DFT results

NH2/NH-terminated amorphous Si3N4 (4.3 NH2/nm², 4.3 NH/nm²), reaction N-H* + Ru(C6H6)(chd) → N-Ru(chd)(C6H6·H)* (Ru(C6H6)(chd) = (benzene)(1,3-cyclohexadiene)ruthenium), at a gas pressure of 10 Pa, in a 1.16 nm² simulation cell by transition-state theory on HSE06-D3(BJ)//r2SCAN+rVV10 (remark: r2SCAN+rVV10 missed its lab check on sticking probabilities; a lower path may exist; its edge-sharing tetrahedra may be unusually reactive; one patch of a glass that a learned potential made; the product can fall back, so it assumes a further step that takes 1 s; the slab has a lower form; with estimated vibrations) → log10 of the net rate per site in s⁻¹, ignoring competing reactions (150 °C) -23.2, log10 of the net rate per site in s⁻¹, ignoring competing reactions (250 °C) -21.7, log10 of the net rate per site in s⁻¹, ignoring competing reactions (350 °C) -20.7, log10 of the net rate per site in s⁻¹, ignoring competing reactions (450 °C) -19.9
clean ruthenium (0001) surface, reaction HfCp(NMe2)3 → C11H22HfN3* + H* (by C-H scission; HfCp(NMe2)3 = (cyclopentadienyl)tris(dimethylamido)hafnium) at a full inhibitor layer of butylamine (bound by BuNH2 → C4H10N* + ½ H2; 2.5 per nm²), less one molecule per cell,, at a gas pressure of 10 Pa, in a 1.57 nm² simulation cell by transition-state theory on rev-vdW-DF2//r2SCAN+rVV10 (remark: not checked against measurements; an unconfirmed saddle; assumes that the H is carried off; with estimated vibrations) → log10 of the net rate per site in s⁻¹, ignoring competing reactions (150 °C) 3.9, log10 of the net rate per site in s⁻¹, ignoring competing reactions (250 °C) 3.5, log10 of the net rate per site in s⁻¹, ignoring competing reactions (350 °C) 2.0
amorphous SiO2 with 4.1 OH per nm², reaction OH* + FC6H4NH2 → C6H5FN* + H2O, 1.45 nm² cell, gas at 10 Pa by transition-state theory on optB88-vdW//r2SCAN+rVV10 (remark: r2SCAN+rVV10 missed its lab check on sticking probabilities; one patch of a glass that a learned potential made; the slab has a lower form) → log10 of the net rate per site in s⁻¹, ignoring competing reactions (150 °C) -6.5, log10 of the net rate per site in s⁻¹, ignoring competing reactions (250 °C) -4.8, log10 of the net rate per site in s⁻¹, ignoring competing reactions (350 °C) -4.2, log10 of the net rate per site in s⁻¹, ignoring competing reactions (450 °C) -3.8
bare W(110), reaction [C2H6N]* + HfCl4 → Cl* + [C2H6N]HfCl3 at a full inhibitor layer of bis(dimethylamino)dimethylsilane (bound by SiMe2(NMe2)2 → SiC4H12N* + C2H6N*; 1.3 per nm²), 1.48 nm² cell, gas at 10 Pa by transition-state theory on rev-vdW-DF2//r2SCAN+rVV10 (remark: not checked against measurements; with estimated vibrations) → log10 of the net rate per site in s⁻¹, ignoring competing reactions (150 °C) -5.7, log10 of the net rate per site in s⁻¹, ignoring competing reactions (250 °C) -4.8, log10 of the net rate per site in s⁻¹, ignoring competing reactions (350 °C) -4.2
hydroxylated monoclinic ZrO2(-111) with 4.5 bridging OH nm⁻², reaction O-H* + Hf(NMe2)4 → O-Hf(NMe2)3* + HNMe2 (Hf(NMe2)4 = tetrakis(dimethylamido)hafnium) at a full inhibitor layer of butylphosphonic acid (bound by BuPO3H2 + OH* → PC4H10O3* + H2O; 4.5 per nm²), less one molecule per cell,, at a gas pressure of 10 Pa, in a 1.33 nm² simulation cell by transition-state theory on rev-vdW-DF2//r2SCAN+rVV10 (remark: not checked against measurements; a higher saddle may lie on the way; an unconfirmed saddle; the reference layer relaxed to a lower form; the separated products may be too high; with estimated vibrations) → log10 of the net rate per site in s⁻¹, ignoring competing reactions (150 °C) -21.6, log10 of the net rate per site in s⁻¹, ignoring competing reactions (250 °C) -19.0, log10 of the net rate per site in s⁻¹, ignoring competing reactions (350 °C) -17.3
amorphous HfO2 with 6.7 OH/nm², reaction HfCl4 → HfCl3* + Cl* at a full inhibitor layer of ethanethiol (bound by EtSH + OH* → C2H5S* + H2O; 3.3 per nm²), at a gas pressure of 10 Pa, in a 1.19 nm² simulation cell by transition-state theory on rev-vdW-DF2//r2SCAN+rVV10 (remark: not checked against measurements; from a constrained structure, not a true saddle; one patch of a glass that a learned potential made; the product can fall back, so it assumes a further step that takes 1 s; the top may be a constrained point on the way into the layer; with estimated vibrations) → log10 of the net rate per site in s⁻¹, ignoring competing reactions (150 °C) -3.0, log10 of the net rate per site in s⁻¹, ignoring competing reactions (250 °C) -4.9, log10 of the net rate per site in s⁻¹, ignoring competing reactions (350 °C) -6.3
Cu2O(100) with bridging OH at an areal density of 5.6/nm², standing in for copper's native oxide, reaction O-H* + TiCl4 → O-TiCl3* + HCl, at a gas pressure of 10 Pa, in a 1.43 nm² simulation cell by transition-state theory on optB88-vdW//r2SCAN+rVV10 (remark: r2SCAN+rVV10 missed its lab check on sticking probabilities; includes a rearrangement of the surface; other bonds change too; with estimated vibrations) → log10 of the net rate per site in s⁻¹, ignoring competing reactions (150 °C) 4.3, log10 of the net rate per site in s⁻¹, ignoring competing reactions (250 °C) 4.2, log10 of the net rate per site in s⁻¹, ignoring competing reactions (350 °C) 4.0, log10 of the net rate per site in s⁻¹, ignoring competing reactions (450 °C) 3.7
bare Cu(111), reaction [C6H5S]* + HfCl4 → Cl* + [C6H5S]HfCl3 at a full inhibitor layer of benzenethiol (bound by PhSH → C6H5S* + ½ H2; 5.4 per nm²), less one molecule per cell,, 1.48 nm² cell, gas at 10 Pa by transition-state theory on optB88-vdW//r2SCAN+rVV10 (remark: not checked against measurements; from a constrained structure, not a true saddle; the products lie above the transition state; the top may be a constrained point on the way into the layer; with estimated vibrations) → log10 of the net rate per site in s⁻¹, ignoring competing reactions (150 °C) -9.0, log10 of the net rate per site in s⁻¹, ignoring competing reactions (250 °C) -7.3, log10 of the net rate per site in s⁻¹, ignoring competing reactions (350 °C) -6.1
a-Al2O3 with 7.2 F/nm², reaction SiMe3(NMe2) → SiMe3* + NMe2* (SiMe3(NMe2) = (dimethylamino)trimethylsilane), at a gas pressure of 10 Pa, in a 1.11 nm² simulation cell by transition-state theory on optB88-vdW//r2SCAN+rVV10 (remark: r2SCAN+rVV10 missed its lab check on sticking probabilities; a product has no bond to the surface, and might desorb; one patch of a glass that a learned potential made; the product can fall back, so it assumes a further step that takes 1 s; the slab has a lower form; with estimated vibrations) → log10 of the net rate per site in s⁻¹, ignoring competing reactions (150 °C) -12.2, log10 of the net rate per site in s⁻¹, ignoring competing reactions (250 °C) -8.8, log10 of the net rate per site in s⁻¹, ignoring competing reactions (350 °C) -7.9, log10 of the net rate per site in s⁻¹, ignoring competing reactions (450 °C) -8.8
clean iridium (111) surface, reaction BuSH → C4H9S* + H* (by C-H scission; BuSH = butanethiol), at a gas pressure of 10 Pa, in a 1.02 nm² simulation cell by transition-state theory on optB88-vdW//r2SCAN+rVV10 (remark: r2SCAN+rVV10 missed its lab check on sticking probabilities; assumes that the H is carried off; with estimated vibrations) → log10 of the net rate per site in s⁻¹, ignoring competing reactions (150 °C) 3.6, log10 of the net rate per site in s⁻¹, ignoring competing reactions (250 °C) 4.3, log10 of the net rate per site in s⁻¹, ignoring competing reactions (350 °C) 4.3, log10 of the net rate per site in s⁻¹, ignoring competing reactions (450 °C) 4.2
wurtzite CoO(0001) with 5.7 bridging OH per nm² (a model of native cobalt oxide), reaction Ru(EtCp)2 → C14H17Ru* + H* (by C-H scission; Ru(EtCp)2 = bis(ethylcyclopentadienyl)ruthenium) at a full inhibitor layer of butanethiol (bound by BuSH + OH* → C4H9S* + H2O; 5.7 per nm²), at a gas pressure of 10 Pa, in a 1.40 nm² simulation cell by transition-state theory on r2SCAN+rVV10 (remark: not checked against measurements; from a constrained structure, not a true saddle; the final products' energy is unknown; with estimated vibrations) → log10 of the net rate per site in s⁻¹, ignoring competing reactions (150 °C) -71.9, log10 of the net rate per site in s⁻¹, ignoring competing reactions (250 °C) -58.4, log10 of the net rate per site in s⁻¹, ignoring competing reactions (350 °C) -49.2
clean molybdenum (110) surface, reaction AlEt3 → C6H14Al* + H* (by C-H scission; AlEt3 = triethylaluminium), at a gas pressure of 10 Pa, in a 1.12 nm² simulation cell by transition-state theory on optB88-vdW//r2SCAN+rVV10 (remark: r2SCAN+rVV10 missed its lab check on sticking probabilities; a lower path may exist; with estimated vibrations) → log10 of the net rate per site in s⁻¹, ignoring competing reactions (150 °C) 4.4, log10 of the net rate per site in s⁻¹, ignoring competing reactions (250 °C) 4.3, log10 of the net rate per site in s⁻¹, ignoring competing reactions (350 °C) 4.3, log10 of the net rate per site in s⁻¹, ignoring competing reactions (450 °C) 4.3
amorphous Si2N2O surface model with NH2, OH and NH groups at respective areal densities of 1.7, 3.4 and 3.4 nm⁻², reaction N-H* + SnCl4 → N-SnCl3* + HCl, at a gas pressure of 10 Pa, in a 1.18 nm² simulation cell by transition-state theory on ωB97M-V//r2SCAN+rVV10 (remark: r2SCAN+rVV10 missed its lab check on sticking probabilities; a higher saddle may lie on the way; an upper limit; its edge-sharing tetrahedra may be unusually reactive; one patch of a glass that a learned potential made; the slab has a lower form) → log10 of the net rate per site in s⁻¹, ignoring competing reactions (150 °C) 2.3, log10 of the net rate per site in s⁻¹, ignoring competing reactions (250 °C) 1.9, log10 of the net rate per site in s⁻¹, ignoring competing reactions (350 °C) 1.4, log10 of the net rate per site in s⁻¹, ignoring competing reactions (450 °C) 1.1
Si(100)-(2×1), with one Cl on each dimer atom, reaction Cl* + SiH3Me → H* + SiH2MeCl (SiH3Me = methylsilane), 1.18 nm² cell, gas at 10 Pa by transition-state theory on rev-vdW-DF2//r2SCAN+rVV10 (remark: this method missed its lab check on sticking probabilities) → log10 of the net rate per site in s⁻¹, ignoring competing reactions (150 °C) -14.6, log10 of the net rate per site in s⁻¹, ignoring competing reactions (250 °C) -11.7, log10 of the net rate per site in s⁻¹, ignoring competing reactions (350 °C) -9.7, log10 of the net rate per site in s⁻¹, ignoring competing reactions (450 °C) -8.2
amorphous TiO2 with 4.1 OH per nm², reaction [C5H6N]* + Ru(tmm)(CO)3 → [C5H6N]Ru(tmm)(CO)2* + CO (Ru(tmm)(CO)3 = tricarbonyl(trimethylenemethane)ruthenium) at a full inhibitor layer of pyridine (bound by pyridine + H* → C5H6N*; 1.4 per nm²), less one molecule per cell,, 1.46 nm² cell, gas at 10 Pa by transition-state theory on ωB97M-V//r2SCAN+rVV10 (remark: not checked against measurements; a product has no bond to the surface, and might desorb; an unconfirmed saddle; one patch of a glass that a learned potential made; with estimated vibrations) → log10 of the net rate per site in s⁻¹, ignoring competing reactions (150 °C) -15.3, log10 of the net rate per site in s⁻¹, ignoring competing reactions (250 °C) -12.6, log10 of the net rate per site in s⁻¹, ignoring competing reactions (350 °C) -10.7
clean TiN(100), reaction Ru(dmbd)(CO)3 → Ru(dmbd)(CO)2* + CO* (Ru(dmbd)(CO)3 = tricarbonyl(2,3-dimethylbutadiene)ruthenium) at a full inhibitor layer of aniline (bound by aniline → C6H6N* + ½ H2; 4.5 per nm²), less one molecule per cell,, at a gas pressure of 10 Pa, in a 1.78 nm² simulation cell by transition-state theory on rev-vdW-DF2//r2SCAN+rVV10 (remark: not checked against measurements; the product can fall back, so it assumes a further step that takes 1 s; with estimated vibrations) → log10 of the net rate per site in s⁻¹, ignoring competing reactions (150 °C) -27.4, log10 of the net rate per site in s⁻¹, ignoring competing reactions (250 °C) -25.3, log10 of the net rate per site in s⁻¹, ignoring competing reactions (350 °C) -23.8
amorphous Ta2O5 with 4.7 OH/nm², reaction O-H* + Ru(EtCp)(NC4H4) → O-Ru(EtCp)* + pyrrole (Ru(EtCp)(NC4H4) = (ethylcyclopentadienyl)(pyrrolyl)ruthenium), at a gas pressure of 10 Pa, in a 1.27 nm² simulation cell by transition-state theory on rev-vdW-DF2//r2SCAN+rVV10 (remark: this method missed its lab check on sticking probabilities; a lower path may exist; one patch of a glass that a learned potential made; the slab has a lower form) → log10 of the net rate per site in s⁻¹, ignoring competing reactions (150 °C) -3.1, log10 of the net rate per site in s⁻¹, ignoring competing reactions (250 °C) 0.8, log10 of the net rate per site in s⁻¹, ignoring competing reactions (350 °C) 2.0, log10 of the net rate per site in s⁻¹, ignoring competing reactions (450 °C) 1.8
clean cobalt (0001) surface, reaction Hf(NMe2)4 → C8H23HfN4* + H* (by C-H scission; Hf(NMe2)4 = tetrakis(dimethylamido)hafnium) at a full inhibitor layer of aniline (bound by aniline → C6H6N* + ½ H2; 2.0 per nm²), at a gas pressure of 10 Pa, in a 1.47 nm² simulation cell by transition-state theory on rev-vdW-DF2//r2SCAN+rVV10 (remark: not checked against measurements; an unconfirmed saddle; assumes that the H is carried off; the inhibitors move aside, over an unknown barrier; with estimated vibrations) → log10 of the net rate per site in s⁻¹, ignoring competing reactions (150 °C) -3.1, log10 of the net rate per site in s⁻¹, ignoring competing reactions (250 °C) -3.5, log10 of the net rate per site in s⁻¹, ignoring competing reactions (350 °C) -3.8